First-principles data

Within MACE-MPA-0 (machine-learned potential), HgSnBi2 in Fm-3m is found to have a single-crystal elastic constant C11 of 43.31 GPa, a single-crystal elastic constant C12 of 50.87 GPa and a single-crystal elastic constant C44 of 11.47 GPa. Within DFT (PBEsol), TlTaF6 in R-3 is found to have a single-crystal elastic constant C11 of 2.41 GPa, a single-crystal elastic constant C12 of -1.55 GPa, a single-crystal elastic constant C13 of 1.39 GPa, a single-crystal elastic constant C33 of 5.38 GPa and a single-crystal elastic constant C44 of 2.73 GPa. Within rVV10, AuAlF5 in P4/n is found to have a single-crystal elastic constant C11 of 13.57 GPa, a single-crystal elastic constant C12 of 26.53 GPa, a single-crystal elastic constant C13 of 5.40 GPa, a single-crystal elastic constant C33 of 150.9 GPa and a single-crystal elastic constant C44 of 5.98 GPa. Ti5Al3 in I4/mcm was studied in EAM (force field), where its single-crystal elastic constant C11 equals 132.4 GPa, its single-crystal elastic constant C12 equals 70.64 GPa, its single-crystal elastic constant C13 equals 53.10 GPa, its single-crystal elastic constant C33 equals 146.3 GPa and its single-crystal elastic constant C44 equals -5.51 GPa. BaHgCu2P2 in P-3m1 was studied in SevenNet-0 (machine-learned potential) (remark: doubtful: it relaxed to a cell whose proportions differ from the given one's by over 8%), where its single-crystal elastic constant C11 equals 105.6 GPa, its single-crystal elastic constant C12 equals 63.64 GPa, its single-crystal elastic constant C13 equals 42.71 GPa, its single-crystal elastic constant C33 equals 60.20 GPa and its single-crystal elastic constant C44 equals -75.74 GPa. BaMgAu2As2 in P-3m1 was studied in PET-OMat-S (machine-learned potential), where its single-crystal elastic constant C11 equals 141.6 GPa, its single-crystal elastic constant C12 equals 66.84 GPa, its single-crystal elastic constant C13 equals 30.79 GPa, its single-crystal elastic constant C33 equals 63.96 GPa and its single-crystal elastic constant C44 equals -13.02 GPa. Ba2CaRuO6 in I4/m was studied in MACE-MPA-0 (machine-learned potential) (remark: not the ground state), where its single-crystal elastic constant C11 equals 174.5 GPa, its single-crystal elastic constant C12 equals 83.20 GPa, its single-crystal elastic constant C13 equals 65.21 GPa, its single-crystal elastic constant C33 equals 182.6 GPa and its single-crystal elastic constant C44 equals -58.71 GPa. Within PET-OMat-S (machine-learned potential), TaCoNiGa in F-43m (on the lattice of TaCoNiAl) is found to have a single-crystal elastic constant C11 of 199.7 GPa, a single-crystal elastic constant C12 of 200.9 GPa and a single-crystal elastic constant C44 of 71.50 GPa.